DFT results

formula, system, theory, remark, initial-state O 1s core-level shift (CLS) from the mean O binding energy in the defect-free film [eV], initial-state chemical shift of the O 1s XPS binding energy from the same atom's defect-free value [eV]
amorphous In-Ga-Zn oxide (In:Ga:Zn = 1:3:6), "O atom (bonded to 2 In and 2 Zn; 3.93 Å from the defect) at an O vacancy holding two H (charge +2; as one H on metal and a hydroxyl; the missing O was bonded to 1 In, 1 Ga and 2 Zn; nearest metals Ga at 1.9 Å, Zn at 2.0 Å, Zn at 2.2 Å, In at 3.1 Å and Ga at 3.5 Å)", r²SCAN, "not checked against measurements; a learned potential made the glass; without the cell's charged background, about 0.2 eV higher per unit of positive charge; with the core hole its sign may differ", 0.13, 0.19
"amorphous mixed oxide of indium, gallium and zinc in the atomic proportions 4:2:3", "O atom (bonded to 4 In; 3.60 Å from the defect) at an O vacancy (charge 0; the missing O was bonded to 4 In; nearest metals In at 2.2 Å, In at 2.2 Å, In at 2.4 Å, In at 2.4 Å and In at 3.1 Å)", r²SCAN, not checked against measurements; a learned potential made the glass; with the core hole its sign may differ, -0.14, -0.21
low-density amorphous structure of InGaZnO4 at 5.24 grams per cubic centimetre, "O atom (bonded to 2 In and 1 Ga; 4.00 Å from the defect) at an O vacancy (charge +2; the missing O was bonded to 1 In and 3 Zn; nearest metals In at 2.2 Å, Zn at 2.3 Å, Zn at 2.4 Å, Zn at 2.5 Å and Ga at 3.6 Å)", r²SCAN, "not checked against measurements; a learned potential made the glass; includes a lasting rearrangement of the glass; without the cell's charged background, about 0.2 eV higher per unit of positive charge; with the core hole its sign may differ", 0.03, 0.03
"amorphous mixed oxide of indium, gallium and zinc in the atomic proportions 5:1:6", "O atom (bonded to 4 In; 3.49 Å from the defect) at an O vacancy (charge +2; the missing O was bonded to 3 In and 1 Zn; nearest metals In at 2.4 Å, In at 2.5 Å, Zn at 2.7 Å, In at 2.9 Å and Zn at 3.1 Å)", r²SCAN, "not checked against measurements; a learned potential made the glass; without the cell's charged background, about 0.2 eV higher per unit of positive charge; with the core hole its sign may differ", 0.55, 0.25
"amorphous mixed oxide of indium, gallium and zinc in the atomic proportions 2:2:1", "O atom (bonded to 2 In and 1 Ga; 3.96 Å from the defect) at interstitial H (charge -1; as H on metal; nearest metals In at 1.8 Å, Ga at 2.7 Å, In at 2.9 Å, Ga at 3.3 Å and Ga at 3.7 Å)", r²SCAN, "not checked against measurements; a learned potential made the glass; usually not the lowest form at this charge; includes a lasting rearrangement of the glass; without the cell's charged background, about 0.2 eV higher per unit of positive charge; with the core hole its sign may differ", -0.27, -0.01
amorphous Ga-Zn mixed oxide with a molar Ga-to-Zn ratio of 5:1, "O atom (bonded to 2 Ga and 1 Zn; to 3 Ga and 1 Zn without the defect; 1.90 Å from the defect) at an O vacancy (charge 0; the missing O was bonded to 3 Ga; nearest metals Ga at 1.5 Å, Ga at 1.6 Å, Ga at 2.2 Å, Ga at 3.4 Å and Ga at 3.7 Å)", r²SCAN, not checked against measurements; a learned potential made the glass; with the core hole its sign may differ, -0.21, -0.11
amorphous In-Zn mixed oxide with a molar In-to-Zn ratio of 5:1, "O atom (bonded to 3 In and 1 Zn; 2.50 Å from the defect) at an O vacancy (charge +2; the missing O was bonded to 4 In; nearest metals In at 2.1 Å, In at 2.2 Å, In at 2.3 Å, In at 2.3 Å and In at 3.4 Å)", r²SCAN, "not checked against measurements; a learned potential made the glass; includes a lasting rearrangement of the glass; without the cell's charged background, about 0.2 eV higher per unit of positive charge; with the core hole its sign may differ", 0.04, 0.25
"amorphous mixed oxide of indium, gallium and zinc in the atomic proportions 2:1:1", "O atom (bonded to 2 In, 1 Ga and 1 Zn; 2.53 Å from the defect) at interstitial H (charge -1; as H on metal; nearest metals Ga at 1.8 Å, In at 2.1 Å, Zn at 2.6 Å, Zn at 2.7 Å and In at 3.0 Å)", r²SCAN, "not checked against measurements; a learned potential made the glass; usually not the lowest form at this charge; without the cell's charged background, about 0.2 eV higher per unit of positive charge; with the core hole its sign may differ", 0.24, -0.15
amorphous In-Ga oxide (In:Ga = 1:5), "O atom (bonded to 3 Ga; 2.58 Å from the defect) at an O vacancy (charge +2; the missing O was bonded to 3 Ga; nearest metals Ga at 2.0 Å, Ga at 2.1 Å, Ga at 2.5 Å, In at 3.0 Å and Ga at 3.3 Å)", r²SCAN, "not checked against measurements; a learned potential made the glass; without the cell's charged background, about 0.2 eV higher per unit of positive charge; with the core hole its sign may differ", 0.55, 0.29
"amorphous mixed oxide of indium, gallium and zinc in the atomic proportions 3:2:1", "O atom (bonded to 4 In; 3.57 Å from the defect) at an O vacancy holding one H (charge +1; as H on metal; the missing O was bonded to 2 In and 2 Ga; nearest metals Ga at 2.1 Å, In at 2.2 Å, In at 2.2 Å, Ga at 2.4 Å and In at 3.5 Å)", r²SCAN, "not checked against measurements; a learned potential made the glass; without the cell's charged background, about 0.2 eV higher per unit of positive charge; with the core hole its sign may differ", -0.28, 0.04
amorphous In-Ga mixed oxide with a molar In-to-Ga ratio of 1:2, "O atom (bonded to 3 Ga; 2.52 Å from the defect) at interstitial H (charge -1; as H on metal; nearest metals Ga at 1.5 Å, Ga at 2.1 Å, In at 2.8 Å, Ga at 2.8 Å and In at 2.9 Å)", r²SCAN, "not checked against measurements; a learned potential made the glass; usually not the lowest form at this charge; without the cell's charged background, about 0.2 eV higher per unit of positive charge; with the core hole its sign may differ", 0.08, 0.00
"amorphous mixed oxide of indium, gallium and zinc in the atomic proportions 3:1:1", "O atom (bonded to 3 In and 1 Ga; 2.35 Å from the defect) at an O vacancy (charge +2; the missing O was bonded to 2 In, 1 Ga and 1 Zn; nearest metals Zn at 2.1 Å, In at 2.4 Å, Ga at 2.5 Å, In at 2.7 Å and Zn at 3.3 Å)", r²SCAN, "not checked against measurements; a learned potential made the glass; includes a lasting rearrangement of the glass; without the cell's charged background, about 0.2 eV higher per unit of positive charge; with the core hole its sign may differ", 0.52, 0.36
"amorphous mixed oxide of indium, gallium and zinc in the atomic proportions 3:1:2", "O atom (bonded to 3 In and 1 Zn; 2.75 Å from the defect) at interstitial H (charge +1; as a hydroxyl; nearest metals Zn at 2.5 Å, Ga at 2.5 Å, In at 2.6 Å, In at 2.8 Å and In at 2.9 Å)", r²SCAN, "not checked against measurements; a learned potential made the glass; without the cell's charged background, about 0.2 eV higher per unit of positive charge; with the core hole its sign may differ", -0.02, -0.12
"amorphous mixed oxide of indium, gallium and zinc in the atomic proportions 1:2:1", "O atom (bonded to 3 Ga; 3.52 Å from the defect) at an O vacancy holding one H (charge +1; as H on metal; the missing O was bonded to 1 In, 2 Ga and 1 Zn; nearest metals Ga at 1.8 Å, Ga at 2.1 Å, In at 2.2 Å, Zn at 2.4 Å and Zn at 3.6 Å)", r²SCAN, "not checked against measurements; a learned potential made the glass; without the cell's charged background, about 0.2 eV higher per unit of positive charge; with the core hole its sign may differ", 0.23, 0.37
amorphous In-Ga-Zn oxide (In:Ga:Zn = 1:3:2), "O atom (bonded to 1 Ga and 3 Zn; to 1 Ga and 2 Zn without the defect; 3.96 Å from the defect) at an O vacancy holding two H (charge +2; as one H on metal and a hydroxyl; the missing O was bonded to 1 Ga and 3 Zn; nearest metals Ga at 1.7 Å, Zn at 2.1 Å, Zn at 2.2 Å, Zn at 2.7 Å and Ga at 3.0 Å)", r²SCAN, "not checked against measurements; a learned potential made the glass; includes a lasting rearrangement of the glass; without the cell's charged background, about 0.2 eV higher per unit of positive charge; with the core hole its sign may differ", 0.69, 0.97
amorphous In-Ga-Zn oxide (In:Ga:Zn = 2:1:2), "O atom (bonded to 1 In, 1 Ga and 1 Zn; 2.81 Å from the defect) at an O vacancy holding one H (charge -1; as H on metal; the missing O was bonded to 2 In, 1 Ga and 1 Zn; nearest metals Zn at 1.9 Å, In at 2.0 Å, In at 2.5 Å, Ga at 2.6 Å and Zn at 3.2 Å)", r²SCAN, "not checked against measurements; a learned potential made the glass; metals trap two of the electrons, and in HSE06 such forms are almost never as stable as charge +1; without the cell's charged background, about 0.2 eV higher per unit of positive charge; with the core hole its sign may differ", -0.21, 0.13